First-principles data

crystal & space group & system & theory & result \\
\hline
breithauptite (NiSb) & P63/mmc & (11-20) surface, 5.9 Å film & r²SCAN+rVV10 & density of electronic states g(E) within roughly 0.4 eV on either side of the Fermi level 0.624 states/eV per atom \\
trigonal AlInSbAs & P3m1 & - & PBEsol0 & calculated band gap 1.05 eV \\